First-principles data

1. β-Si3N4(0001) with 6.0 NH2 and 6.0 NH per nm², O atom (in C2CoNO3; bonded to N) of the adsorbed product of the step Co(CO)3(NO) → Co(CO)2(NO)* + CO, coverage 0.67 per nm²: PBEsol ΔSCF on r²SCAN+rVV10 geometries (remark: its lab check passed, but had no case like this; the product may have lower forms; less sure, as electrons probably drifted into a level that the hole pulls down) O 1s binding energy (referenced to the vacuum level of the adsorbate-free surface, calibrated to one measured line) 537.17 eV
2. bare monoclinic-phase HfO2 (-111) substrate, O atom (bonded to C, and to Hf of the surface; O-C 1.17 Å, O-surface Hf 2.41 Å; one of 2 alike) of intact adsorbed W(CO)6, coverage 0.76 per nm²: r²SCAN ΔSCF on r²SCAN+rVV10 geometries (remark: its lab check passed, but had no case like this) O 1s binding energy (referenced to the vacuum level of the adsorbate-free surface, calibrated to one measured line) 538.29 eV, O 1s CLS relative to the substrate component 2.81 eV, ΔBE_initial(O 1s) vs. substrate peak 2.32 eV, O 1s XPS shift due to final-state effects, measured from the substrate's own peak 0.49 eV
3. bare α-Al2O3 (0001) substrate, surface O atom (bonded to 3 Al, and to C of the adsorbate; 0.1 Å below the adsorbate-free surface's top heavy atom) beside intact adsorbed CH2, coverage 0.73 per nm²: PBEsol ΔSCF on r²SCAN+rVV10 geometries O 1s binding energy (referenced to the vacuum level of the adsorbate-free surface, calibrated to one measured line) 537.00 eV, O 1s CLS relative to the substrate component 1.53 eV
4. OH-terminated amorphous SiO2 (4.1 OH nm⁻²), O atom (in CH5OSi; bonded to H and Si; accepting an H bond from O) of the adsorbed product of the step O-SiHMe(OEt)* + H2O → O-SiHMe(OH)* + EtOH (earlier: SiHMe(OEt)2 binds at O-H and loses OEt as EtOH), coverage 0.69 per nm²: PBEsol ΔSCF on r²SCAN+rVV10 geometries (remark: its lab check passed, but had no case like this; one small patch, and a learned potential made the glass; the surface is metastable, as it has a lower form; the product may have lower forms) O 1s binding energy (referenced to the vacuum level of the adsorbate-free surface, calibrated to one measured line) 538.69 eV, O 1s CLS relative to the substrate component 0.52 eV
5. bare (111)-oriented copper surface, O atom (in C4H10AlO; bonded to C and Al, and to Cu of the surface) of the adsorbed product of the step AlMe2(OiPr) → AlMe(OiPr)* + Me*, coverage 1.14 per nm²: r²SCAN ΔSCF on r²SCAN+rVV10 geometries (remark: its lab check passed, but had no case like this; the product may have lower forms) EB(O 1s) (EF = 0, calibrated to one experimental line) 531.05 eV
6. fluorinated ZnO(10-10) (wurtzite) with F at 11.9 per nm², surface O atom (bonded to H and 3 Zn; 1.7 Å below the adsorbate-free surface's top heavy atom) beside reacted HF (split into F (on Zn) and H (on O)), coverage 0.75 per nm²: HSE06 ΔSCF on r²SCAN+rVV10 geometries (remark: its lab check passed, but had no case like this; the surface is metastable, as it has a lower form; other products may be lower) O 1s binding energy (referenced to the vacuum level of the adsorbate-free surface, calibrated to one measured line) 539.75 eV, O 1s CLS relative to the substrate component 2.50 eV
7. (0001) face of ruthenium with 25% of its hcp hollows filled by oxygen in a 2×2 superstructure, surface O atom (bonded to Ru, and to Si of the adsorbate; 0.9 Å above the adsorbate-free surface's top heavy atom) beside the adsorbed product of the step Si2Cl6 → SiCl3* + SiCl3* (SiCl3 = trichlorosilyl), coverage 0.99 per nm²: RPBE ΔSCF on r²SCAN+rVV10 geometries (remark: its lab check passed, but had no case like this; the product may have lower forms) EB(O 1s) (EF = 0, calibrated to one experimental line) 530.18 eV
8. amorphous Ta2O5 with 4.7 OH per nm², surface O atom (bonded to Ta, and to Al of the adsorbate; 1.2 Å below the adsorbate-free surface's top heavy atom) beside the adsorbed product of the step O-H* + O-AlMe2* → (O)2AlMe* + CH4 (earlier: AlMe3 monomer binds at O-H and loses Me as CH4), coverage 0.79 per nm²: PBEsol ΔSCF on r²SCAN+rVV10 geometries (remark: its lab check passed, but had no case like this; one small patch, and a learned potential made the glass; the surface is metastable, as it has a lower form; the product may have lower forms) O 1s binding energy (referenced to the vacuum level of the adsorbate-free surface, calibrated to one measured line) 534.75 eV, O 1s CLS relative to the substrate component -0.59 eV
9. hydroxylated m-ZrO2(-111) slab with 4.5 bridge-bonded OH per nm² of surface, O atom (bonded to C and Hf; accepting an H bond from O; one of 2 alike) of intact adsorbed Hf(OMe)4, coverage 0.75 per nm²: r²SCAN ΔSCF on r²SCAN+rVV10 geometries (remark: its lab check passed, but had no case like this; a bond of the surface opens) O 1s binding energy (referenced to the vacuum level of the adsorbate-free surface, calibrated to one measured line) 535.69 eV, O 1s CLS relative to the substrate component 1.03 eV, ΔBE_initial(O 1s) vs. substrate peak 0.02 eV, O 1s XPS shift due to final-state effects, measured from the substrate's own peak 1.01 eV
10. amorphous HfO2 between TaN(001) electrodes with 4.8 more O per nm², O atom (bonded to 1 Ta at 1.99 Å and 2 Hf at 2.11 to 2.34 Å; 2.6 Å from the defect's centre; 1.9 Å into the amorphous HfO2 from the electrode's outer plane) at O on N's site (0.9 Å outside the electrode's outer plane) in a stack: r²SCAN ΔSCF (remark: atoms' shifts narrowly missed their lab check; one small model of the interface; the stack has a lower, rebuilt form; the oxide's binding energies are probably too high) O 1s core-electron binding energy (CEBE) from the Fermi level, with one-line calibration to experiment 530.14 eV
11. orthorhombic Hf0.5Zr0.5O2 sandwiched between W(001) electrodes, O atom (bonded to 2 Zr at 2.02 to 2.15 Å and 1 Hf at 2.29 Å; 2.1 Å from the defect's centre; 4.0 Å into the orthorhombic Hf0.5Zr0.5O2 from the electrode's outer plane that the polarization points towards) at an O vacancy (2.0 Å into the orthorhombic Hf0.5Zr0.5O2 from the electrode's outer plane that the polarization points towards) in a stack: LAK ΔSCF on r²SCAN geometries (remark: atoms' shifts narrowly missed their lab check; one small model of the interface; the oxide's binding energies are probably too high) O 1s core-electron binding energy (CEBE) from the Fermi level, with one-line calibration to experiment 530.61 eV
12. hydroxyl-terminated hexagonal La2O3(0001) with a surface OH density of 10.0 nm⁻², surface O atom (bonded to H and 2 La, and to Ta of the adsorbate; 0.1 Å above the adsorbate-free surface's top heavy atom) beside the adsorbed product of the step O-Ta(NtBu)(NEt2)2* + H2O → O-Ta(NtBu)(NEt2)(OH)* + HNEt2 (earlier: Ta(NtBu)(NEt2)3 binds at O-H and loses NEt2 as HNEt2), coverage 0.83 per nm²: r²SCAN ΔSCF on r²SCAN+rVV10 geometries (remark: its lab check passed, but had no case like this; one of several forms of this termination; the surface is metastable, as it has a lower form; the product may have lower forms; a little less sure, as it converged slowly) O 1s binding energy (referenced to the vacuum level of the adsorbate-free surface, calibrated to one measured line) 534.75 eV
13. bare (0001)-oriented cobalt surface, O atom (in C5MoO5; bonded to C; one of 3 alike) of the adsorbed product of the step Mo(CO)6 → Mo(CO)5* + CO*, coverage 1.19 per nm²: r²SCAN ΔSCF on r²SCAN+rVV10 geometries (remark: its lab check passed, but had no case like this; the product may have lower forms) EB(O 1s) (EF = 0, calibrated to one experimental line) 532.37 eV
14. bare W(110), O atom (in C4H10O2P; bonded to P, and to W of the surface; accepting an H bond from O) of reacted BuPO3H2 (split into C4H10O2P (on W) and OH (on W)), coverage 0.67 per nm²: RPBE ΔSCF on r²SCAN+rVV10 geometries (remark: its lab check passed, but had no case like this; other products may be lower) EB(O 1s) (EF = 0, calibrated to one experimental line) 530.93 eV
15. bare Ge(100), with buckled dimers (p(2×2)), O atom (bonded to H and C) of intact adsorbed CF3COOH, coverage 0.78 per nm²: PBEsol ΔSCF on r²SCAN+rVV10 geometries O 1s binding energy (referenced to the vacuum level of the adsorbate-free surface, calibrated to one measured line) 537.42 eV
16. OH-terminated amorphous InGaZnO4 (6.9 OH nm⁻²), surface O atom (bonded to Ga and In, and to Hf of the adsorbate; 0.4 Å below the adsorbate-free surface's top heavy atom) beside reacted Hf(NEtMe)4 (turned into C12H33HfN4 (with H from the slab, on Ga and O)), coverage 0.43 per nm²: PBEsol ΔSCF on r²SCAN+rVV10 geometries (remark: its lab check passed, but had no case like this; one small patch, and a learned potential made the glass; the surface is metastable, as it has a lower form; other products may be lower) O 1s binding energy (referenced to the vacuum level of the adsorbate-free surface, calibrated to one measured line) 534.67 eV, O 1s CLS relative to the substrate component 0.03 eV